Compound; Space group; System; Functional; Remark; Result
Hg2ZnS3; C2; Cd-for-Hg substitution, 1 in every 8 substituted; DD-RSH-CAM; -; "calculated widest gap near the Fermi level 2.601 eV; calculated gap between filled and empty levels 2.601 eV"
Fr2GeP2; Ibam; -; CAM-B3LYP; -; "calculated widest gap near the Fermi level 4.277 eV; calculated gap between filled and empty levels 4.277 eV"
L12 USn3(111) surface; -; 7.9 Å thick; r2SCAN meta-GGA; "not the ground state; doubtful"; net moment 0.65 μB per atom
MgCuInTe3(010) surface; Cm; 6.6 Å thick; MS0; -; calculated smallest direct gap 1.099 eV
SnPb2Cd2S5; Cm; -; MS-PBEl; -; hole mass (harmonic mean over directions) 0.407 m_e
monoclinic Na3ScF6(001) surface; -; 8.1 Å thick; r2SCAN+D3(BJ); -; surface energy 0.61 J/m²
Sc2AsSb; P4/mmm; -; DFT (PBEsol); -; "density of states within about 0.2 eV of the Fermi level 0.148 states/eV per atom; shear modulus (Hill average) 46.24 GPa; Young's modulus (Hill average) 116.5 GPa; elastic constant C11 138.7 GPa; elastic constant C12 75.28 GPa; elastic constant C13 27.45 GPa"
FeNi14Si; P4/mmm; neutral Si antisite on the Ni site (site 3 of 5), periodic cell with 32 atoms; r2SCAN meta-GGA; -; "density of states within about 0.4 eV of the Fermi level 0.915 states/eV per atom; spin polarisation near the Fermi level -59.52 %; net spin moment of the cell 21.11 μB; largest spin moment on one atom 3.160 μB"
Ta2Co; I4/mcm; -; r2SCAN+SOC; -; density of states within about 0.4 eV of the Fermi level 0.861 states/eV per atom
LaYTl2S4; P2/m; neutral La antisite on the Tl site (site 1 of 2), periodic cell with 32 atoms; r2SCAN meta-GGA; doubtful: the moment doesn't fit the electron count, so bands are partly filled on this k-mesh; "net spin moment of the cell 1.168 μB; largest spin moment on one atom 0.315 μB"
Sc5Bi(100) surface; Cmmm; 8.9 Å thick; DFT (PBEsol); -; density of states within about 0.2 eV of the Fermi level 1.841 states/eV per atom
MgV5Ru6; -; (001) film, about 13 Å thick ({110} on the underlying cubic axes); HSE03; -; density of states within about 0.2 eV of the Fermi level 0.620 states/eV per atom
L10 FeNi(110) surface; -; 10.5 Å thick; DFT-LDA; -; net moment 1.66 μB per atom
Sc2MoGa5; I4mm; -; DFT (PBEsol); -; bulk modulus 113 GPa
orthorhombic RuB2; -; Si-for-Ru substitution, 1 in every 8 substituted; r2SCAN+SOC; -; density of states within about 0.4 eV of the Fermi level 0.242 states/eV per atom
Au3Al3Se5S; Cm; -; HSE06 hybrid DFT; -; elastic Debye temperature 227.7 K
Ag2CuAsS4; I-4; Hg substituting for Ag (site 1 of 2), 1 in 8; DFT (PBEsol); -; substitution energy 0.36 eV
Sr2SiGeH12; R-3m; -; PET-OMAD-S (machine-learned potential); -; energy of formation -0.17 eV per atom
NaBa3IrO6; R-3c; -; DFT (PBEsol); -; "density of states within about 0.4 eV of the Fermi level 0.420 states/eV per atom; spin polarisation near the Fermi level -54.85 %; largest spin moment on one atom 0.889 μB"
ScInGaN3; P-3m1; Pb-for-Sc substitution, 1 in every 8 substituted; r2SCAN meta-GGA; -; "lattice constant a 3.186 Å; lattice constant c 15.46 Å; mean distance from the doped site to its 6 nearest neighbours 2.348 Å; change in volume per atom 1.803 %"
Sc2SbSe; P-6m2; Bi-for-Sb substitution, 1 in every 12 substituted; HISS; -; density of states within about 0.4 eV of the Fermi level 0.335 states/eV per atom
Cu3AsS2Se2; C2; Sn-for-As substitution, 1 in every 4 substituted; r2SCAN meta-GGA; -; "lattice constant a 12.09 Å; lattice constant b 5.420 Å; lattice constant c 5.436 Å; mean distance from the doped site to its 4 nearest neighbours 2.486 Å; change in volume per atom 1.286 %"
RuRh4; R-3m; -; DFT (PBEsol); -; energy of formation 0.01 eV per atom
YPdAs; P31m; neutral vacancy on the Pd sublattice, pure-element reservoirs, 27-atom supercell; r2SCAN meta-GGA; -; defect formation energy 1.03 eV
InTaO4; C2/m; -; r2SCAN+D3(BJ); -; energy of formation -2.58 eV per atom
BaAl2S4; -; film with its surfaces parallel to the (100) planes, ~8 Å thick, indexed on the ordered crystal's axes, outermost S replaced by O; HISS; -; ionization potential 6.75 eV
Co4P4Te3Se; Pc; -; LDA+U; doubtful: it includes the strain energy of another functional's geometry; energy of mixing from CoPSe and CoPTe in the Pbca structure 18.31 meV/atom
GaAl4PSb4(100) surface; Imm2; 8.5 Å thick; WC; doubtful: it includes the strain energy of another functional's geometry; surface energy 0.65 J/m²
ZrTiTe3; P21/m; (010) surface, 9.5 Å film; vdW-DF3-opt2; -; density of states within about 0.2 eV of the Fermi level 0.580 states/eV per atom
Ti3HfCN3; Amm2; neutral C interstitial, 32-atom cell; MS0; -; density of states within about 0.4 eV of the Fermi level 0.321 states/eV per atom
MgHf2In3; Cmmm; Li-for-Mg substitution, 1 in every 6 substituted; HISS; -; density of states within about 0.4 eV of the Fermi level 0.276 states/eV per atom
Mg3Y3Zn2Al(10-10) surface; P-62m; 13.1 Å thick; HSE06 hybrid DFT; -; calculated band gap 0.00 eV